Q: What does GGA-PBEsol give for Fe4Ir4Mn4Al3Ga (P-43m)?
A: The volume is 12.8 Å³ per atom.

Q: What does BEEF-vdW give for a neutral aluminum-on-tin antisite defect in SnAl2La5 (No. 140) (32-atom supercell, referenced to the pure elements) (remark: doubtful: it includes the strain energy of another functional's geometry)?
A: The formation energy is 1.27 eV.

Q: What does HISS+SOC give for a Cd3STe2(010) slab (No. 44) (slab thickness = 13.3 Å)?
A: The electron affinity is 3.93 eV.

Q: What does HSE give for the (11-20) surface of SrRhO6At (P312) (5.4 Å film)?
A: The calculated band gap is 2.46 eV.

Task: estimate the r²SCAN result for a neutral Hf vacancy in HfPd2Si2 (I4/mmm) (25-atom cell).
Answer: density of states within about 0.4 eV of the Fermi level 0.495 states/eV per atom

Task: estimate the AM05 result for a substitutional iridium impurity at the cobalt site in C15 Co2Ta (No. 227) (1/16 substitution).
Answer: density of states within about 0.4 eV of the Fermi level 1.479 states/eV per atom, spin polarisation near the Fermi level -13.73 %, net spin moment of the cell 5.887 μB and largest spin moment on one atom 0.422 μB

Q: What does SCAN+rVV10 give for the neutral iridium self-interstitial in Ir4TiLa2Ge3 (No. 115) (30-atom supercell, referenced to the pure elements) (remark: doubtful: it includes the strain energy of another functional's geometry)?
A: The formation energy is 1.94 eV.

Task: estimate the r²SCAN result for Ca4Zn3Sn (R-3m).
Answer: density of states within about 0.4 eV of the Fermi level 0.565 states/eV per atom

Q: What does AM05 give for an InMgBr3(010) slab (No. 62) (slab thickness = 3.9 Å) (remark: doubtful: it includes the strain energy of another functional's geometry)?
A: The surface energy is 0.12 J/m².

Task: estimate the optPBE-vdW result for a neutral Y interstitial in BaYB12 (P4/mmm) (28-atom cell, from the pure elements).
Answer: formation energy 5.38 eV

Q: What does GGA-PBEsol give for an InIr4Y5(110) slab (No. 123) (slab thickness = 7.1 Å)?
A: The surface energy is 1.34 J/m².

Q: What does GGA-PBEsol give for Cd2ZnPt3Y2 (No. 8)?
A: The volume is 19.6 Å³ per atom.